compound; space group; theory; remark; heat of formation [eV per atom]
rhombohedral ordered Mg0.2Cd0.8S0.4Te0.6; R3m, No. 160; DFT (PBEsol); -; -0.55
monoclinic ordered Mg0.25Zn0.25Cd0.5S0.75Se0.25; Cm, No. 8; DFT (LDA); doubtful: it includes the strain energy of another functional's geometry; -0.88
orthorhombic ScRhPtAu; Pmmm, No. 47; DFT (PBEsol); -; -0.81
rhombohedral Ge3Pb3C2; R3m, No. 160; DFT (LDA); -; 0.58
monoclinic ordered CdGeP1.5As0.5; C2, No. 5; SevenNet-l3i5+D3(BJ) (machine-learned potential); -; -0.06
orthorhombic ZrTiPbN2; Cmcm, No. 63; optB88-vdW; doubtful: it includes the strain energy of another functional's geometry; -1.06
monoclinic LuScTi2O7; C2, No. 5; AM05; -; -3.38
orthorhombic Rb2NbF4; Fmmm, No. 69; DFT (PBEsol); doubtful: it relaxed to a cell whose proportions differ from the given one's by over 8%; -2.25
trigonal Sn3TeS3Se2; P3m1, No. 156; r²SCAN+rVV10+SOC; -; -0.42
L21 ZrPd2In; -; DFT (PBEsol); -; -0.73
monoclinic Mg4Pd3AuAl2; C2, No. 5; optB86b-vdW; doubtful: it includes the strain energy of another functional's geometry; -0.60
trigonal Cu3CdZn2O6; P3m1, No. 156; SevenNet-l3i5 (machine-learned potential); -; -0.81